interstitial H near the interface of Al2O3 on cation-terminated In0.5Ga0.5As(001), 0.4 Å into the amorphous Al2O3 from interface 1, the upper cation-terminated (001) face of In0.5Ga0.5As against Al2O3, bonded to 1 O at charge +1, bonded to 1 In at charge -1 | HISS (remark: one site in one model; shallow levels aren't counted) | charge state stable throughout the band gap of In0.5Ga0.5As: 1 e